r2SCAN meta-GGA predicts that LaSc2NiIr2Sn3 in Amm2, no. 38 has an unscreened intraband plasma energy of 3.43 eV, an unscreened plasma energy (minimum over polarisation directions) of 2.28 eV, a lowest plasmon excitation energy of 14.54 eV, a solar absorptance αs (opaque) of 45 %, a daylight transmittance of a 10 nm film of 22 % and a width of the photon-energy range with hyperbolic dispersion of 0.00 eV.
r2SCAN meta-GGA predicts that ScZrAg6 in Pmm2 has an unscreened intraband plasma energy of 3.72 eV, an unscreened plasma energy (minimum over polarisation directions) of 3.22 eV, a lowest plasmon excitation energy of 9.98 eV, a −ε1/ε2 at 633 nm of 0.16, a solar absorptance αs (opaque) of 42 % and a daylight transmittance of a 10 nm film of 33 %.
r2SCAN meta-GGA predicts that BaPdIn4 in Cmcm has an unscreened intraband plasma energy of 4.57 eV, an unscreened plasma energy (minimum over polarisation directions) of 3.62 eV, a lowest plasmon excitation energy of 10.99 eV, a −ε1/ε2 at 633 nm of 0.91, a solar absorptance αs (opaque) of 29 % and a daylight transmittance of a 10 nm film of 28 %.
r2SCAN meta-GGA gives Y6CuSe3S2 in C2/m an unscreened intraband plasma energy of 2.46 eV, an unscreened plasma energy (minimum over polarisation directions) of 2.36 eV, a lowest plasmon excitation energy of 16.78 eV, a −ε1/ε2 at 633 nm of 0.31, a solar absorptance αs (opaque) of 53 % and a daylight transmittance of a 10 nm film of 57 %.
r2SCAN meta-GGA gives Hf3CPN in P-3m1, no. 164 an unscreened intraband plasma energy of 3.42 eV, an unscreened plasma energy (minimum over polarisation directions) of 1.73 eV, a lowest plasmon excitation energy of 20.70 eV, a −ε1/ε2 at 633 nm of 0.62, a solar absorptance αs (opaque) of 40 % and a daylight transmittance of a 10 nm film of 33 %.
r2SCAN meta-GGA predicts that Zr3Ag2In4 in C2/m, no. 12 has an unscreened intraband plasma energy of 3.02 eV, an unscreened plasma energy (minimum over polarisation directions) of 2.15 eV, a lowest plasmon excitation energy of 13.33 eV, a solar absorptance αs (opaque) of 48 %, a daylight transmittance of a 10 nm film of 30 % and a width of the photon-energy range with hyperbolic dispersion of 0.00 eV.
r2SCAN meta-GGA predicts that Mo4AlGeC2 in P-6m2 has an unscreened intraband plasma energy of 4.70 eV, an unscreened plasma energy (minimum over polarisation directions) of 2.00 eV, a lowest plasmon excitation energy of 22.35 eV, a −ε1/ε2 at 633 nm of 0.34, a solar absorptance αs (opaque) of 41 % and a daylight transmittance of a 10 nm film of 28 %.
r2SCAN meta-GGA predicts that La2TiPt4Si3 in P-4m2, no. 115 has an unscreened intraband plasma energy of 3.28 eV, an unscreened plasma energy (minimum over polarisation directions) of 1.89 eV, a lowest plasmon excitation energy of 15.25 eV, a solar absorptance αs (opaque) of 48 %, a daylight transmittance of a 10 nm film of 34 % and a width of the photon-energy range with hyperbolic dispersion of 0.00 eV.
r2SCAN meta-GGA predicts that BaAgGa2Sn in Imm2, no. 44 has an unscreened intraband plasma energy of 4.60 eV, an unscreened plasma energy (minimum over polarisation directions) of 3.57 eV, a lowest plasmon excitation energy of 11.36 eV, a −ε1/ε2 at 633 nm of 0.11, a solar absorptance αs (opaque) of 39 % and a daylight transmittance of a 10 nm film of 27 %.
r2SCAN meta-GGA predicts that Ba4CdIn in P4/mmm, no. 123 has an unscreened intraband plasma energy of 2.64 eV, an unscreened plasma energy (minimum over polarisation directions) of 1.29 eV, a lowest plasmon excitation energy of 7.83 eV, a −ε1/ε2 at 633 nm of 0.62, a solar absorptance αs (opaque) of 44 % and a daylight transmittance of a 10 nm film of 50 %.
r2SCAN meta-GGA gives YNiPt in P-62m, no. 189 an unscreened intraband plasma energy of 2.99 eV, an unscreened plasma energy (minimum over polarisation directions) of 2.45 eV, a lowest plasmon excitation energy of 11.86 eV, a −ε1/ε2 at 633 nm of 0.05, a solar absorptance αs (opaque) of 40 % and a daylight transmittance of a 10 nm film of 21 %.
r2SCAN meta-GGA gives Ca2LaAg4 in Immm, no. 71 an unscreened intraband plasma energy of 4.04 eV, an unscreened plasma energy (minimum over polarisation directions) of 3.52 eV, a lowest plasmon excitation energy of 10.00 eV, a −ε1/ε2 at 633 nm of 0.99, a solar absorptance αs (opaque) of 30 % and a daylight transmittance of a 10 nm film of 44 %.